compound & case & method & remark & lowest zone-centre optic mode frequency (negative when imaginary) [cm⁻¹] \\
\hline
3R-molybdenum disulfide & +2% uniaxial strain along [1-100] & GFN1-xTB (tight binding) & doubtful: it relaxed to a cell whose proportions differ from the given one's by over 8% & 233.0 \\